DFT results

Crystal & Symmetry & Functional & Work of adhesion to Ni(111) by r2SCAN [J/m²] & Energy of the interface with Ni(111) by r2SCAN [J/m²] & Wetting ratio with Ni(111) by r2SCAN \\
\hline
ordered Hf0.5Ti0.5N & R-3m & r²SCAN & 2.36 & 1.32 & 0.55 \\